{"formula": "AlCu", "sg": "P-6m2", "case": "+2.4% (0001) biaxial strain, out-of-plane dimension fixed", "xc": "vdW-DF2", "lowest ω_opt(Γ) (< 0 if imaginary) [cm^-1]": 142.8}
{"formula": "ZrSbS2", "sg": "Pmm2", "xc": "GGA-PBE", "lowest ω_opt(Γ) (< 0 if imaginary) [cm^-1]": -57.01}
{"formula": "IrCuAl", "sg": "P3m1", "case": "at 9 GPa", "xc": "r²SCAN", "lowest ω_opt(Γ) (< 0 if imaginary) [cm^-1]": 103.4}
{"formula": "Zn2NBr", "case": "two-dimensional structure, +1% in-plane biaxial strain", "xc": "GGA-PBE", "lowest ω_opt(Γ) (< 0 if imaginary) [cm^-1]": 69.60}
{"formula": "InGaSe2", "case": "two-dimensional structure, +2.25% in-plane biaxial strain", "xc": "MACE-MPA-0 (machine-learned potential)", "lowest ω_opt(Γ) (< 0 if imaginary) [cm^-1]": 48.79}
{"formula": "SnSSe", "case": "two-dimensional structure, +1.2% in-plane biaxial strain", "xc": "rev-vdW-DF2", "lowest ω_opt(Γ) (< 0 if imaginary) [cm^-1]": 125.8}
{"formula": "β-silver bismuth selenide", "xc": "MACE-MPA-0 (machine-learned potential)", "lowest ω_opt(Γ) (< 0 if imaginary) [cm^-1]": 55.79}
{"formula": "In3AlAs4", "sg": "Cm", "xc": "PET-OMat-S (machine-learned potential)", "lowest ω_opt(Γ) (< 0 if imaginary) [cm^-1]": 42.92}
{"formula": "TaW", "sg": "Cmmm", "xc": "CHGNet 0.3.0 (machine-learned potential)", "lowest ω_opt(Γ) (< 0 if imaginary) [cm^-1]": 35.07}
{"formula": "CaMgSc4Se8", "sg": "F-43m", "xc": "PET-OMat-S (machine-learned potential)", "lowest ω_opt(Γ) (< 0 if imaginary) [cm^-1]": 59.43}
{"formula": "ZrTaSiGe", "sg": "Pmm2", "xc": "PET-OMat-S (machine-learned potential)", "lowest ω_opt(Γ) (< 0 if imaginary) [cm^-1]": 33.36}
{"formula": "Sn5Ge7", "sg": "C2", "xc": "MACE-MPA-0 (machine-learned potential)", "lowest ω_opt(Γ) (< 0 if imaginary) [cm^-1]": 20.96}